DFT results

compound	space group	theory	result
Mn₂Ni₉Sb	No. 123	r²SCAN	minimum Mn–Ni interatomic distance 2.49 Å; shortest Ni–Ni distance 2.49 Å; minimum Ni–Sb interatomic distance 2.55 Å
TlHfSe₂F	No. 11	r²SCAN+rVV10	minimum Hf–F interatomic distance 1.95 Å; minimum Hf–Se interatomic distance 2.62 Å; minimum Tl–F interatomic distance 2.84 Å